Calculations on ScAg3As2O8 (space group C2/m) (+0.8% biaxial strain in the (100) plane) with hybrid DFT (HSE06) yield a maximum first-shell Sc–neighbour separation r$_{max}$ of 2.136 Å and an out-of-plane strain normal to (100) of -0.705 %.

Calculations on YScInN$_{3}$ (space group Imm2) with DFT-PBEsol yield a maximum first-shell Sc–neighbour separation r$_{max}$ of 2.347 Å.